According to hybrid DFT (HSE06), the Be_Si-Ti_Si associate in 4H-SiC (4H polytype, charge -1, spin 1/2, on the hexagonal site of Si and the quasi-cubic site of Si, about C1 symmetry, nucleus: C with 3 Si at 1.86 Å, with the most spin) has a smallest-magnitude principal component of the carbon-13 HFC tensor of 20.4 MHz, an intermediate-magnitude principal value of the ¹³C hyperfine tensor of 20.4 MHz, a ¹³C hyperfine principal value Azz (largest in magnitude) of 175 MHz and a core spin-polarisation contribution to the ¹³C Fermi contact term of -59.0 MHz.
According to hybrid DFT (HSE06), the Be_C-Mg_C associate in cubic C in Fd3̄m, no. 227 (charge 0, spin 1, about C3v symmetry, nucleus: C with 4 C at 1.51 to 1.55 Å, 1.51 Å from the atom with the most spin, mean of 6 alike) has a smallest-magnitude principal component of the carbon-13 HFC tensor of -2.29 MHz, an intermediate-magnitude principal value of the ¹³C hyperfine tensor of -6.16 MHz, a ¹³C hyperfine principal value Azz (largest in magnitude) of -6.95 MHz and a core spin-polarisation contribution to the ¹³C Fermi contact term of -0.31 MHz.